Computed values

Compound, Space group, Functional, Formation enthalpy [eV atom⁻¹]
orthorhombic GeOSe, "Cmc2_1, no. 36", r2SCAN+rVV10, -1.02